When C16H11ClO (P1) (+1% biaxial strain in the (001) plane) is calculated with rVV10 (remark: doubtful), the electron effective mass is 6.14 m0.
We ran r²SCAN on Cd$_{4}$ZnSeTe$_{4}$ (R3m) and found that its electron effective mass is 0.10 m0.
When C$_{10}$H$_{14}$O$_{4}$Pt (P$\bar{1}$) is calculated with r²SCAN+D3(BJ) (remark: doubtful), the electron effective mass is 2.67 m0.
We ran r²SCAN on MgZrCoIn (F-43m) (on the lattice of MgZrIrIn) and found that its electron effective mass is 1.38 m0.
When Mg$_{4}$HgPbSe$_{4}$Te$_{2}$ (Cm) (biaxial ε$_{∥}$ = +1.5%, (010) plane) is calculated with rSCAN, the electron effective mass is 0.25 m0.
When AuBi$_{3}$O$_{6}$ (P2/m) is calculated with optB88-vdW+U, the electron effective mass is 1.11 m0.
When ZnWO$_{4}$ (P2/c) is calculated with PBEsol, the electron effective mass is 1.37 m0.
We ran HSE06 on Cs4K2SbP (P-6m2) (+1% uniaxial strain along [0001]) and found that its electron effective mass is 0.20 m0.